Calculated properties

formula & symmetry & case & theory & result \\
\hline
Pd₃S & Cmcm & Mo substitutional on Pd (10-fold site), 1 out of 24 & r2SCAN meta-GGA & lattice parameter along the a axis 7.464 Å; b 5.375 Å; unit cell dimension c 6.266 Å; avg. dopant–NN distance (2 neighbors) 2.357 Å; volume change per atom -0.417 % \\
galena (PbS) & Fm-3m & Se substituting for S, 6.25% Se & HSE06 hybrid DFT & lattice parameter along the a axis 5.987 Å; avg. dopant–NN distance (6 neighbors) 3.038 Å; volume change per atom 0.936 % \\